Calculated properties

InGaZnO4 in a low-density amorphous state at 4.75 g/cm³, In atom (bonded to 6 O at 2.07 to 2.31 Å), defect-free, quenched sample 5 / r2SCAN with semicore states (remark: such values missed their lab check, which had only other elements; a learned potential made the glass) / ¹¹⁵In quadrupolar coupling constant C_Q: 231 MHz
free pair of neutral hydrogen and xenon atoms, lowest electronic state found, the interaction energy over the bare nuclei's repulsion / scalar-relativistic r2SCAN (remark: not checked against measurements) / screening function at an interatomic distance of 1.2 Å: 0.0111 / screening function at an interatomic distance of 1.3 Å: 0.00837 / screening function at an interatomic distance of 1.4 Å: 0.00637 / screening function at an interatomic distance of 1.5 Å: 0.00488 / screening function at an interatomic distance of 1.6 Å: 0.00375 / screening function at an interatomic distance of 1.8 Å: 0.00219
S at the Cu(111)‖3C-SiC(111) coincidence interface, SiC being Si-terminated, substituting for Cu 1.2 Å from the interface plane, one solute atom per 0.72 nm², matched at 13:9 surface cells, rotated by 13.9°, SiC strained by -1.4% and -1.4% / r²SCAN (remark: not checked against measurements; an idealized interface, with no sites tried inside the SiC) / E_seg relative to a substitutional site in bulk Cu (negative if bound): -1.38 eV
a-In–Ga–Zn–O with cation ratio In:Ga:Zn = 1:2:1, Ga atom (neighbours O at 1.80, 1.82 and 1.86 Å; nearest metal Ga at 2.83 Å; 1.83 Å from the defect) at an O vacancy (charge +1; the missing O was bonded to 3 Ga; nearest metals Ga at 1.8 Å, Ga at 1.8 Å, Ga at 2.4 Å, Ga at 3.3 Å and Zn at 3.4 Å) / LAK on r2SCAN geometries (remark: a learned potential made the glass; this form is never the stable one in HSE06) / s-orbital spin population in the atom's PAW sphere: 0.025 electrons / p-projected spin density integrated over the atomic PAW sphere: 0.054 electrons / d spin density integrated over the atom's PAW sphere: 0.017 electrons
SH substituting for Te in freestanding monolayer 2H-MoTe2 / HSE06 (remark: the defect holds the carrier little better than the perfect sheet does; such values missed their lab check) / (−/2−) defect level above the top of the valence band: 1.91 eV / (−/2−) defect level below the bottom of the conduction band: -0.34 eV / defect level ε(-1/-2) with respect to the vacuum level: -3.30 eV
amorphous SiO2 surface with an OH density of 4.1 nm⁻², reaction O-H* + HfCl4 → O-HfCl3* + HCl at a full inhibitor layer of trimethoxy(propyl)silane (bound by Si(nPr)(OMe)3 + H* → SiC5H13O2* + CH4O; 2.8 per nm²), 1.45 nm² cell, gas at 10 Pa / transition-state theory on optB88-vdW//r2SCAN+rVV10 (remark: not checked against measurements; an unconfirmed saddle; one patch of a glass that a learned potential made; the slab has a lower form; with estimated vibrations) / Arrhenius activation energy of the surface reaction starting from the adsorbed state at 250 °C: 1.19 eV / log10 of the rate constant from the adsorbed state in s⁻¹ at 250 °C: 1.7 / base-10 logarithm of the reverse rate coefficient in s⁻¹ at 250 °C: 9.7 / log10 of the reactive sticking coefficient at 250 °C: -7.7
clean RuAl(110) slab, C atom (in C5CrO5; bonded to O and Cr, and to 2 Ru of the surface) of reacted Cr(CO)6 (split into C5CrO5 (on Al and Ru) and CO (on Al and Ru)), coverage 1.00 per nm² / r2SCAN+rVV10 (remark: other products may be lower) / C–O bond length: 1.24 Å / C–Cr bond length: 1.95 Å / shortest C–Ru_surf bond distance: 2.10 Å / length of the longest bond from carbon to surface ruthenium: 2.35 Å / vertical offset Δz from the highest non-H atom of the pre-adsorption surface: 1.7 Å
amorphous In-Ga-Zn oxide (In:Ga:Zn = 2:3:1), O atom (of those within 4 Å) whose 1s level changes most at an O vacancy holding one H (charge -1; with two electrons trapped on metals) / r²SCAN (remark: such values missed their lab check; a learned potential made the glass; most sites may ionize in a larger cell; some sites include a lasting rearrangement of the glass; most sites are probably less stable than at charge +1) / site-averaged magnitude of C_Q for ¹⁷O (6 sites): 4.35 MHz / lowest absolute value of C_Q(¹⁷O) across 6 sites: 2.92 MHz / maximum magnitude of the ¹⁷O quadrupolar coupling constant C_Q over 6 sites: 5.77 MHz / standard deviation (1σ) of the magnitude of the ¹⁷O quadrupolar coupling constant C_Q over 6 sites: 1.20 MHz
Ca-doped monoclinic Hf0.5Zr0.5O2 (P21/c) with Ca on 3.12% of cation sites and charge-compensating vacancies on 1.56% of O sites, clamped to the polar phase's (111) plane at +1% biaxial strain, in its own lowest orientation, one quasi-random Zr16Hf15CaO63 cell / r2SCAN+rVV10 / V per cation: 33.29 Å³ / σ_∥ (mean in-plane stress, tensile positive): -5.0 GPa
the reaction CH2CHCCH* + O* → CHCHCCH* + OH* on Ir(211) / harmonic transition-state theory on optB88-vdW//rev-vdW-DF2 (remark: the same calculation in rev-vdW-DF2 missed its lab check on barriers) / log10 k_fwd (s⁻¹ per site, unit coverages) at 200 °C: -1.5 / log10 k_fwd (s⁻¹ per site, unit coverages) at 300 °C: 1.1 / log10 k_fwd (s⁻¹ per site, unit coverages) at 400 °C: 2.9 / log10 of the backward rate constant in site⁻¹ s⁻¹ at 300 °C and unit coverages: 2.2
bare platinum(111) versus amorphous SiO2, OH coverage 4.1 nm⁻², initial uptake of MoCl5 after the inhibitor 3-hexyne (100 Pa; a layer with a one-molecule gap in each cell wherever it stays), precursor at 10 Pa / transition-state theory on rev-vdW-DF2//r2SCAN+rVV10 (no better than guessing on published processes) (remark: this method missed its lab check on sticking probabilities; first steps on ideal surfaces, not a film's selectivity; one patch of a glass that a learned potential made; the limits are for a further step that takes 1 s or no time; the slab has a lower form; this approach missed its lab check on selectivity; uptake on Pt(111) is rough; uptake on SiO2 may be too low) / lower limit of log10 of the uptake-rate ratio Pt(111)/SiO2 at 250 °C: -5.4 / lower limit of log10 of the uptake-rate ratio Pt(111)/SiO2 at 400 °C: -7.1 / lower limit of log10 of the uptake-rate ratio Pt(111)/SiO2 at 550 °C: -8.2 / upper end of the range of log10(rate on Pt(111) / rate on SiO2) for uptake at 250 °C: 2.0 / upper end of the range of log10(rate on Pt(111) / rate on SiO2) for uptake at 400 °C: 2.4 / upper end of the range of log10(rate on Pt(111) / rate on SiO2) for uptake at 550 °C: 2.1
O3≡Si• dangling bond near the SiO2/Si0.75Ge0.25(001) interface, with the Si0.75Ge0.25 pseudomorphically strained to Si, 3.6 Å into the amorphous SiO2 from interface 2, total charge 0, reaction: Si-F + H2O → Si-OH + HF / r²SCAN (remark: one path at one site in one model; the products have a lower arrangement; only H's modes are counted; not checked against measurements) / zero-point energy of the transition state minus that of the reactant state, with hydrogen: -0.143 eV / ΔE_ZPE‡ (forward, D): -0.101 eV / zero-point vibrational energy correction to the reverse activation barrier, ordinary hydrogen (¹H): -0.111 eV / zero-point correction to the reverse barrier with deuterium: -0.078 eV / zero-point vibrational energy (ZPVE) correction to the energy of reaction, with H: -0.032 eV / zero-point vibrational energy (ZPVE) correction to the energy of reaction, deuterium case: -0.023 eV
orthorhombic HfO2 (space group Pca21), substitutional Ta impurity at the Hf site (Ta_Hf), net spin 1 μB at charge -2 and 0 μB at charge -3, in a metastable form at charge -3 / DD-r2SCAN (remark: one charge is never the lowest (negative U)) / mass-weighted atomic displacement between the relaxed -2 and -3 charge states: 9.05 amu^½ Å / max. atomic displacement, -2/-3: 0.52 Å
borosilicate glass with four B to 15 Si (modelled as Si30B8O72), one Ar atom, at one cell's bottleneck, in a ring of 8 Si and 8 O atoms, centred 2.04 Å from the nearest atom of the undisturbed glass, closest contact Ar to O 2.73 Å / transition-state theory on r2SCAN+rVV10 (remark: not checked against measurements; the glass is a bond-switching model; may hold only below about 10^5 Pa; uncertain by an order of magnitude or more; a real film may be far more permeable) / log10 permeability coefficient (mol m⁻¹ s⁻¹ Pa⁻¹) for that cell at 25 °C, dilute gas: -28.3
polar o-ZrO2 co-doped with cation-site Sc (3.12%) and anion-site Cl (1.56%), stress-free, one quasi-random Zr31ScO63Cl cell, single domain, axis 1 the long one and 3 along the polarization as counted from fluorite / r2SCAN+rVV10 (remark: not checked against measurements) / elastic stiffness C44: 84 GPa / elastic stiffness C55: 87 GPa / elastic stiffness C66: 122 GPa
a-InGaO (In:Ga = 1:1), In atom (bonded to 5 O at 2.05 to 2.25 Å), defect-free, quenched sample 1 / HSE06 on r2SCAN geometries (remark: such values missed their lab check, which had only other elements; a learned potential made the glass) / ¹¹⁵In quadrupolar coupling constant C_Q: 360 MHz
gas-phase electron–TaCl3I collision process yielding the TaCl3⁺ fragment ion, a neutral I atom and 2 free electrons / r2SCAN-D4//ωB97X-D3(BJ) (remark: not checked against measurements) / thermochemical threshold at 0 K: 10.48 eV
reaction Ru(tmm)(CO)3(g) + 11/2 O2(g) → Ru(s) + 4 CO2(g) + 3 CO(g) + 3 H2O(g), tmm: trimethylenemethane / RPBE//rev-vdW-DF2 (remark: this method missed its lab check, putting depositions too far uphill) / reaction energy (electronic): -20.54 eV / reaction free energy ΔG(T = 200 °C, p_i = 1 bar for each gas): -22.83 eV / reaction free energy ΔG(T = 300 °C, p_i = 1 bar for each gas): -23.31 eV / reaction free energy ΔG(T = 400 °C, p_i = 1 bar for each gas): -23.78 eV
gas-phase reaction Zr(OtBu)4 + HF → ZrF(OtBu)3 + tBuOH / transition-state theory on r2SCAN-D4//PBE0-D3(BJ) (remark: not checked against measurements; the saddle lies below the separated products; the reactants first form a complex; the barrier from the reactants' complex may be much higher) / decadic logarithm of the rate per molecule (s⁻¹) at T = 200 °C with 100 Pa of the co-reactant: 6.8 / decadic logarithm of the rate per molecule (s⁻¹) at T = 300 °C with 100 Pa of the co-reactant: 5.7 / decadic logarithm of the rate per molecule (s⁻¹) at T = 400 °C with 100 Pa of the co-reactant: 4.9
one Mg atom on defect-free freestanding single-layer 1H-NbS2 / r2SCAN+rVV10 on rev-vdW-DF2 geometries (remark: this method missed its lab check; noisy, as this method makes the sheet falsely magnetic) / maximum binding energy over all sites, relative to the free atom (positive = bound): 3.03 eV / relative energy of the permeation transition state (reference: isolated atom): 1.37 eV
SiO2/Si(001) interface (model 3), Si dangling bond (backed by three Si, a model of the Pb1 centre) near the interface, 1.0 Å into the Si from interface 1, total charge 0, reaction: Si-H → bare Si + H in a nearby bond / HSE06 (remark: one path at one site in one model; this method missed its lab check) / E_a,fwd: 2.60 eV / reverse reaction barrier: 0.56 eV / ΔE = E_final − E_initial: 2.04 eV
polar o-ZrO2 with 6.25% of the cations replaced by Ti, (001) film at -1% biaxial strain, one quasi-random Zr30Ti2O64 cell, single domain, axis 1 the long one and 3 along the polarization as counted from fluorite / LDA (remark: not checked against measurements) / elastic stiffness C11: 425 GPa / elastic stiffness C22: 395 GPa / elastic stiffness C33: 388 GPa / elastic stiffness C23: 139 GPa / elastic stiffness C13: 134 GPa / elastic stiffness C12: 183 GPa
the aqueous equilibrium [MoO4]²⁻ + H4SiO4 ⇌ [MoO3(H2SiO4)]²⁻ + H2O, ligand, in any protonation state: silicate / ωB97M-V/C-PCM//B3LYP-D4 with no outer waters (remark: not checked against measurements, and ωB97M-V/SMD's mean absolute error on binding constants is 8.1 log units) / base-10 logarithm of the equilibrium constant at 25 °C: -2.0
the aqueous oxidation of the Si-Si bond of SiH2(OH)-SiH2BH3⁻ (a cluster model of boron-doped silicon) by HO2⁻, 3 further explicit waters, etchant at 1 mol/L, multistep oxidation / DLPNO-CCSD(T)/CBS//B3LYP-D4 plus ωB97M-V/SMD solvation (remark: this method missed its lab check; continuum solvation is poor at so high a charge) / G(reactant complex) − G(separated reactants) at 25 °C: 4.8 kJ/mol / Gibbs energy of activation Δ‡G for TS1 measured from the isolated reactants (formation of the Si-O bond, 25 °C): 35.5 kJ/mol / free energy ΔG of the reaction intermediate referenced to infinitely separated reactants (adduct, 25 °C): 19.5 kJ/mol / G_rel of TS2 (Si–O formation + Si–Si scission + O–O scission + H transfer, 25 °C, zero at isolated reactants): 41.4 kJ/mol / free energy of the product complex with respect to the isolated reactants at 25 °C: -533.8 kJ/mol
bulk InAs (F-43m) in which Si substitutes for 6.25% of the In (N_Si = 1.1×10²¹ cm⁻³), periodic array of neutral dopants, at the undoped r2SCAN+rVV10 lattice, no spin-orbit coupling / HSE06 on r2SCAN geometries (remark: not checked against measurements) / M_rms·V_cell for dopant scattering of electrons (q = 1.03 Å⁻¹, states 1.19 eV from E_c): 62 eV Å³
the Si vacancy on Nb/Si-terminated C40 NbSi2(11-20), ideal cut, lowest-energy termination / RPBE (remark: not checked against measurements; its lowest form is Si vacancy plus Si on Nb's site plus Nb on Si's site; this ideal face wouldn't be stable in equilibrium) / effective formation energy E_f,eff at T = 300 °C, referenced to the stoichiometric bulk: 1.23 eV
Ta(CH3)F4 adsorbed on Al-terminated Al3Ta(110) / rev-vdW-DF2 (remark: this method missed its lab check; some starts fell apart, so it may be short-lived) / formation energy referenced to solid Ta and gas-phase CH4, HF and H2: -5.51 eV
gas-phase dissociative ionization e⁻ + BH2(SiMe3) → BH(SiMe3)⁺ + H + 2 e⁻ / B2GP-PLYP-D3(BJ)//ωB97X-D3(BJ) (remark: not checked against measurements) / thermochemical threshold at 0 K: 11.05 eV
SnO2 (P42/mnm) with Ce on 6.25% of the Sn sites (1.7×10²¹ cm⁻³), periodic array of neutral dopants, at the undoped r2SCAN lattice, no spin-orbit coupling / TASK on r2SCAN geometries (remark: not checked against measurements) / number of free carriers each dopant contributes to the host bands: 0.00
equilibrium [PdCl2(H2O)2](aq) + Cl⁻(aq) ⇌ [PdCl3(H2O)]⁻(aq) + H2O / LC-ωPBE-D3(BJ)/SMD//B3LYP-D4 with no outer waters (remark: the same calculation in ωB97M-V/SMD missed its lab check; the method's mean absolute error on like measurements is 8.8 log units) / log K for binding at 25 °C: 10.0
H-terminated Si(100)-(2×1), one H per surface dimer atom, reaction Si-H* + Hf(NMe2)4 → Si-Hf(NMe2)3* + HNMe2 (Hf(NMe2)4 = tetrakis(dimethylamido)hafnium) at a full inhibitor layer of butylphosphonic acid (bound by BuPO3H2 + H* → PC4H10O3* + H2; 5.1 per nm²), 1.18 nm² cell, gas at 10 Pa / transition-state theory on rev-vdW-DF2//r2SCAN+rVV10 (remark: not checked against measurements; a surface atom is drawn up, over an unknown barrier; from a constrained structure, not a true saddle; its electronic state is in doubt; other bonds change too; the final products' energy is unknown; with estimated vibrations) / log10 of the net turnover frequency in s⁻¹ at 150 °C, neglecting competing reactions: -70.2 / log10 of the net turnover frequency in s⁻¹ at 250 °C, neglecting competing reactions: -57.8 / log10 of the net turnover frequency in s⁻¹ at 350 °C, neglecting competing reactions: -49.3
amorphous Ga2O3, O atom (bonded to 3 Ga; 3.17 Å from the defect) at interstitial H (charge -1; as a hydroxyl; nearest metals Ga at 2.4 Å, Ga at 2.5 Å, Ga at 2.5 Å, Ga at 2.6 Å and Ga at 2.7 Å) / r²SCAN (remark: not checked against measurements; a learned potential made the glass; metals trap two of the electrons, and in HSE06 such forms are almost never as stable as charge +1; includes a lasting rearrangement of the glass; without the cell's charged background, about 0.2 eV higher per unit of positive charge; with the core hole its sign may differ) / initial-state contribution to the O 1s binding energy shift from the average over O atoms in the defect-free film: -0.40 eV / defect-induced initial-state shift in the O 1s binding energy of the same atom: -0.91 eV